Within DFT (r2SCAN), an In atom (with a share of the trapped electrons; neighbours O at 2.12, 2.15, 2.17 and 2.33 Å; nearest metal In at 2.86 Å; 2.04 Å from the defect) at an O vacancy (charge 0; the missing O was bonded to 3 In and 1 Zn; nearest metals In at 1.8 Å, In at 2.0 Å, Zn at 2.5 Å, In at 2.7 Å and In at 3.5 Å) in amorphous In-Zn oxide (In:Zn = 1:3) (remark: such values missed their lab check, which had only other elements; a learned potential made the glass; it may ionize in a larger cell) is found to have a ¹¹⁵In quadrupolar coupling constant C_Q of -260 MHz and an electric field gradient asymmetry parameter of 0.79.
adsorbed NbF5 on the silicon-terminated (10-12) surface of NbSi2 already bearing 3.3 N(CH3)2 per square nanometer (lateral cell area: 1.53 nm²) was studied in r2SCAN+rVV10//rev-vdW-DF2 (remark: the same calculation in rev-vdW-DF2 missed its lab check on clean surfaces; the surface itself rearranges; an adsorbed state may be short-lived; a ligand has nearly left the adsorbed molecule; the search may have missed a lower arrangement of the layer), where its adsorption energy relative to that on the clean surface (positive = destabilized) equals -0.23 eV.
Within DFT (r2SCAN), a carbon–carbon defect pair (C(Si)–C(Si)) in β-silicon nitride (net magnetization 1 μB (q = -1), 0 μB (q = -2), metastable geometry for q = -1) (remark: one charge is never the lowest (negative U); from an extrapolated curve; such values missed their lab check) is found to have a lattice relaxation energy in charge state -1, starting from the relaxed structure of charge state -2 of 0.35 eV and a Huang–Rhys factor S for relaxation in charge state -1 from the geometry of charge state -2 of 4.4.
Within optB86b-vdW on r2SCAN geometries, a copper-for-aluminum substitution in Mo3Al (No. 223) (Δμ_i ≤ 0 and vacancy E_f ≥ 0 as the only bounds on the rich limits, no limits from other compounds) (remark: not checked against measurements) is found to have a defect formation energy of dissolved Cu, Mo-rich chemical potentials, bulk Cu reference of 0.42 eV and a defect formation energy of dissolved Cu, Al-rich chemical potentials, bulk Cu reference of 1.33 eV.
A zinc–beryllium defect pair (Zn(Al)–Be(Al)) in aluminum nitride (AlN) (q = -1, S = 1/2, approximate Cs symmetry) was studied in r2SCAN on HSE06 geometries, where its total spin population on the Al atoms equals 0.01 electrons, its total spin population on the Be atoms equals -0.01 electrons, its total spin population on the N atoms equals 0.94 electrons and its total spin population on the Zn atoms equals 0.05 electrons.
solid Al2(hmds)2(Me)2(NH2)2 (hypothetical P21/c molecular crystal with 2 formula units in the primitive cell, packing taken from the Ga analog) was studied in rev-vdW-DF2, where its volumetric mass density equals 1.107 g/cm3, its unique-axis length equals 16.200 angstrom and its lowest optical phonon frequency at q = 0 equals 31 1/cm.
Within harmonic transition-state theory on optB88-vdW//rev-vdW-DF2, SiHF3(ads) → SiHF2(ads) + F(ads) on tetragonal MoSi2(110) (Mo/Si termination) (remark: the same calculation in rev-vdW-DF2 missed its lab check on barriers; it probably has a faster way to split) is found to have a log₁₀ of the forward rate constant k_f (s⁻¹) at 200 °C of 0.8, a log₁₀ of the forward rate constant k_f (s⁻¹) at 300 °C of 2.8, a log₁₀ of the forward rate constant k_f (s⁻¹) at 400 °C of 4.2, a log10 of the backward rate constant in site⁻¹ s⁻¹ at 300 °C and unit coverages of 6.9 and a base-10 logarithm of the reactive sticking coefficient at 300 °C of -4.1.
Mn substituting for Ti at the (131) twin boundary in C54 TiSi2 (1.37 solute atoms per nm², with a the shortest axis and c the longest) was studied in DFT-LDA (remark: the functionals differ on the solute's moment), where its magnetic moment at the Mn solute site equals 0.00 μB.
Al diffusion along the Σ5 (001) twist GB in fcc Cu was studied in DFT (PBEsol) (remark: the same calculation in r2SCAN missed its lab check; may depend on the cell's width), where its Al_Cu–V_Cu pair migration barrier along [-130] equals 0.32 eV, its Al interstitial/interstitialcy migration energy, [310] direction equals 0.51 eV and its Al interstitial/interstitialcy migration energy, [-130] direction equals 0.51 eV.
Within r2SCAN + T-matrix and Boltzmann transport, a lanthanum-for-boron substitution in c-boron nitride (+2 charge state, 1 × 10²⁰ defects per cm³, excluding phonon scattering by free carriers) (remark: this method missed its lab check on dopants that give free carriers) is found to have an average phonon-defect scattering rate at 3 THz due to the mass difference only of 4.1 ns⁻¹, an average phonon-defect scattering rate at 4 THz due to the mass difference only of 24 ns⁻¹, an average phonon-defect scattering rate at 6 THz due to the mass difference only of 1000 ns⁻¹, an average phonon-defect scattering rate at 8 THz due to the mass difference only of 180 ns⁻¹, an average phonon-defect scattering rate at 12 THz due to the mass difference only of 61 ns⁻¹ and an average phonon-defect scattering rate at 16 THz due to the mass difference only of 56 ns⁻¹.
Within binary-encounter-Bethe (BEB) theory on G0W0 levels//ωB97X-D3(BJ), gaseous AlCl(OEt) (name: chloro(ethoxo)aluminium) (remark: this method missed its lab check) is found to have a σ_max (total electron-impact ionization) of 14.0 Å².
Within r2SCAN+rVV10, Mg-doped t-ZrO2 (P42/nmc) with 3.12% cation substitution, 1.56% charge-compensating and 3.12% uncompensated O vacancies per O site (zero stress, one Zr31MgO61 special quasirandom structure (SQS)) (remark: this method missed its lab check) is found to have an energy difference from the polar Pca2_1 phase, E − E(Pca2_1) of 10.0 meV per formula unit.
Within r2SCAN+rVV10, a tantalum-for-lead substitution in B1 lead(II) sulfide is found to have a Q_Bader(Ta), q = +3 of 2.21 e.
One impact of a neutral 25 eV Ar atom on α-quartz SiO2(0001) with 9.7 geminal silanols per nm², after adding 5.6 HCl per nm² (incident along the normal, aimed at a point 0.1 Å from the highest Si atom, on a line that passes 1.22 Å from Cl 0.6 Å above the top and 0.10 Å from Si 1.1 Å below the top, slab at 0 K) was studied in r2SCAN molecular dynamics (remark: not checked against measurements; a longer run might end differently; one trajectory, not a mean), where its number of broken bonds remaining in the slab equals 0.00.
the surface dissociation step SiHCl3* + * → SiCl3* + H* on Si/Ti-terminated Ti5Si3(0001) was studied in rev-vdW-DF2 (remark: the program warned about an electronic state; it probably has a faster way to split), where its r(Si···H) of the scissile bond in the transition structure equals 2.09 angstrom, its absolute value of the transition-state imaginary frequency, frozen slab equals 64 1/cm, its net Bader charge of the adsorbate at the transition state equals -1.35 e and its zero-point vibrational energy correction to the forward reaction barrier equals -0.05 eV.
Within PBEsol on HSE06 geometries, a gallium–carbon defect pair (Ga(Al)–C(Al)) in alpha-aluminum oxide (No. 167) (charge +3, spin 1, about C1 symmetry, nucleus: Al with 6 O at 1.83 to 2.00 Å, 3.26 Å from the atom with the most spin) (remark: the isotropic part lacks core polarization) is found to have a ²⁷Al isotropic hyperfine coupling constant of -11.0 MHz and a b(²⁷Al) = (A_∥ − A_iso)/2 of 0.43 MHz.
A Ga atom (neighbours O at 1.78, 1.84, 1.86 and 1.97 Å; nearest metal Ga at 2.94 Å; 3.69 Å from the defect) at an O vacancy with one H 3.6 Å away (charge 0; as H on metal; the missing O was bonded to 1 In, 2 Ga and 1 Zn; the metals nearest to the vacant site are Ga at 1.8 Å, Zn at 2.7 Å, Ga at 3.0 Å, Ga at 3.4 Å and Ga at 3.7 Å) in low-density amorphous InGaZnO4 (4.75 g/cm³) was studied in DFT (r2SCAN) (remark: a learned potential made the glass; this form is never the stable one in HSE06), where its local s spin magnetization inside the PAW sphere equals 0.003 electrons, its on-site p spin magnetisation within the PAW radius equals 0.004 electrons and its atomic d spin population ρ_d within the PAW radius equals 0.001 electrons.
aqueous-phase Si–N bond breaking by H3PO4 in silicon nitride modeled by the Si(NH2)2(OH)-NHSiH3 cluster (3 additional explicit water molecules, 1 M etchant, associative mechanism) was studied in ωB97M-V/C-PCM//B3LYP-D4 (remark: this method missed its lab check), where its relative Gibbs energy of TS2 (2 H transfers, 25 °C, separated reactants = 0) equals -17.6 kJ mol⁻¹, its G(INT2, adduct) − G(separated reactants) at 25 °C equals -45.2 kJ mol⁻¹ and its TS3 free energy referenced to the free reactants (Si-O bond making, 25 °C) equals -5.9 kJ mol⁻¹.
Within hybrid DFT (HSE06), hydrogen interstitial near the interface of nitrided SiO2 on polar 4H-SiC surfaces (4.7 Å into the 4H-SiC from interface 2, the C face, (000-1), of 4H-SiC against nitrided SiO2, bonded to 1 C at charge +1, bonded to 4 Si at charge -1) (remark: one site in one model; shallow levels aren't counted; its depth differs with its charge) is found to have an equilibrium charge state for E_F = E_VBM of 4H-SiC of 1 e and an equilibrium defect charge with E_F aligned to the bottom of the conduction band of 4H-SiC of -1 e.
Within HSE06 on r2SCAN geometries, a Ga atom (bonded to 4 O at 1.80 to 1.88 Å) (the higher in coupling of 2 such) in amorphous In-Ga oxide (In:Ga = 1:5) (defect-free, quenched sample 3) (remark: such values missed their lab check; a learned potential made the glass) is found to have a ⁷¹Ga QCC (C_Q) of 18.1 MHz.
The reaction InCH3(g) → InCH3* (adsorption of a growth species) on clean GaSb(110) (1.58 nm² cell) was studied in rev-vdW-DF2//r2SCAN+rVV10 (remark: not checked against measurements), where its energy of adsorption (negative when energetically favourable) equals -1.57 eV.
CH3CH2OH* → CH3CHOH* + H* on acac-precovered Rh(111) (1.9 acac/nm²) (1.57 nm² cell, acac: acetylacetonate) was studied in optB88-vdW//rev-vdW-DF2 (remark: the same calculation in rev-vdW-DF2 missed its lab check on clean surfaces' barriers; any barrier to entering the layer is left out), where its energy of the activated complex relative to the reactant in the gas phase equals -0.05 eV.
Within RPBE, vanadium aluminum carbide (V2AlC) (No. 194) (MAX phase, shear system (10-10)[-12-10], all other stress components held at zero) (remark: the same calculation in r2SCAN missed its lab check) is found to have an ideal shear strength τ_max (first peak of true stress vs. strain) of 22.6 GPa.
Within DLPNO-CCSD(T)/CBS//B3LYP-D4 plus ωB97M-V/SMD solvation with no outer waters, the reaction of aqueous Au(C3H4N2)(OH) with C3H3N2⁻ to form Au(C3H3N2)2⁻ and H2O (ligand, in any protonation state: imidazole) (remark: the same calculation in ωB97M-V/SMD missed its lab check; the method's mean absolute error on like measurements is 9.5 log units) is found to have a base-10 logarithm of the binding constant K at 25 °C of 11.5.